Computed values

DFT-LDA gives Au3 Co2 Ni1 O6 (C2/m) (remark: not the ground state; doubtful: it includes the strain energy of another functional's geometry) an energy of mixing from AuCoO2 and AuNiO2 in the R-3m structure of 4.181 meV/atom.
r2SCAN meta-GGA predicts that Au3 Co1 Ni2 O6 (C2/m) (remark: not the ground state; doubtful: the cell and its end members may not have kept one structure) has an energy of mixing from AuCoO2 and AuNiO2 in the R-3m structure of -2.248 meV/atom.